compound & space group & system & experimental value & theory & remark & result \\
\hline
In4AsSe3 & #139 & - & - & r²SCAN+rVV10 & - & shear modulus G 28 GPa; elastic modulus (E) 73 GPa \\
Ba3AsCl3 & #221 & - & - & r²SCAN+rVV10 & - & calculated energy gap 1.17 eV \\
GaAsO4 (gallium arsenate) & #13 & - & - & r²SCAN+rVV10 & - & shear modulus G 125 GPa; elastic modulus (E) 320 GPa \\
LiBa2HgPSF2 & #17 & - & - & r2SCAN & - & compression modulus 47 GPa \\
calcium titanate-type magnesium aluminate & - & - & MgAl2O4 (spinel, Fd-3m): density 3.55 g/cm³ & HSE06 & - & calculated direct band gap 7.18 eV; mass density 3.98 g/cm^3; formation energy ΔE_cp relative to the most competing phases 107 meV per atom \\
Rb2UO4 (rubidium uranate) & #139 & (001)-oriented surface & - & r²SCAN+rVV10 & - & ionization potential 3.76 eV \\
L10 PdZn & #123 & (110)-oriented surface & - & r2SCAN & - & surface energy 1.50 J/m2 \\
CdCl2·H2O & P-1 & - & - & HSE06+D3 & - & calculated direct band gap 5.10 eV; mass density 3.28 g/cm^3 \\
SrNi2Al3 & #63 & (110)-oriented surface, spin-unpolarized & - & r2SCAN & - & surface energy 1.18 J/m2 \\
Mn7O8 & #225 & (211)-oriented surface & - & r²SCAN+U & - & surface energy 1.42 J/m2 \\
Sc2Ti3N3 & #194 & - & - & r2SCAN & - & shear modulus G 109 GPa; elastic modulus (E) 271 GPa \\
D019 Fe3Ge & - & hydrogen in an interstitial position & - & r2SCAN & - & binding energy of a single interstitial H atom -0.14 eV; change in cell volume induced by one extra hydrogen atom 1.7 Å3; change in the cell's net magnetic moment due to a single hydrogen interstitial -0.23 μB; net moment loss −ΔM on addition of one H atom 0.23 μB \\
MoIrPt2 & #139 & - & - & r2SCAN & the magnetic order is undecided & magnetic moment 0.10 μ_B/atom \\
MnTi4GeO12 & #65 & - & - & r²SCAN+U & - & shear modulus G 125 GPa; elastic modulus (E) 318 GPa \\
CsTaTe3 & #194 & - & - & r²SCAN+rVV10 & - & compression modulus 22 GPa \\
WNi10Cu6Al & Pmm2 & - & - & r2SCAN & the magnetic order is undecided & largest atomic magnetic moment 0.41 μB; magnetic polarization J 0.09 T; absolute spin polarisation at the Fermi level 34 %; ferromagnetic stabilization energy relative to the lowest competing magnetic order 2 meV per magnetic atom \\